First-principles data

r²SCAN predicts that HfMn2H2 [I-4] has a shear modulus of 69 GPa and an E-modulus of 153 GPa.